Al3CuTe5 [P1] was studied in DFT (r2SCAN), where its average volume per atom equals 30.1 Å³/atom.

Within r2SCAN+U, VAlO3 [R-3] is found to have a volumetric mass density of 4.48 g/cm^3 and a decomposition energy (negative if stable) of 24 meV per atom.